Simulation summary

compound & symmetry & case & theory & remark & calculated smallest valence-to-conduction band gap at the same k-point [eV] & experimental value \\
\hline
hexagonal Cs2Zn3N2Se & P6/mmm, hexagonal & - & PBE & - & 0.347 & - \\
orthorhombic CSi3O8 & Cmmm, orthorhombic & - & HSE06@PBE & - & 4.005 & - \\
monoclinic SnWO5 & Pm, monoclinic & biaxial ε∥ = +1.5%, (010) plane & PBE0@PBE & - & 3.936 & - \\
orthorhombic Mg2Zn2S3Se & Amm2, orthorhombic & biaxial ε∥ = +1%, (100) plane & HSE06@PBE & - & 2.976 & - \\
tetragonal Sn5MgO6 & P4mm, tetragonal & biaxial ε∥ = +2.25%, (001) plane & HSE06@PBE & - & 2.098 & - \\
monoclinic InAlN2 & Cm, monoclinic & uniaxially strained by +1.5% along [100] & HSE06+D3(BJ) & - & 2.547 & Al0.5In0.5N (alloy, wurtzite, P63mc): optical gap = 2.56 eV (film, sputtered on sapphire, degenerate n-type 10^20-10^21 cm-3, Burstein-Moss shifted) \\
WMoS2Te2 & P-6m2 & at 2 GPa & HSE06 & doubtful: the step to a band edge, which was taken from another method's bands, may not hold here & 0.664 & - \\
Hf3ZrO8 & P-4m2 & +1.6% biaxial strain in the (100) plane & PBE0@PBE & - & 7.046 & - \\
trigonal Hf2TiS6 & P-3m1, trigonal & +1.6% (0001) biaxial strain, out-of-plane dimension fixed & PBE+D3(BJ) & - & 0.349 & - \\
CrO3 & Ama2 & -3.6% biaxial strain in the (001) plane & PBE+D3(BJ) & - & 1.885 & unstrained CrO3 (Ama2): optical gap = 2.0 eV (crystalline) \\
orthorhombic Sr2SnZrO6 & Amm2, orthorhombic & pressurized to 8 GPa & PBE & - & 3.213 & - \\
T2-MgAl2C2 & - & biaxial ε∥ = +2.4%, (0001) plane & HSE06@PBE & - & 3.673 & - \\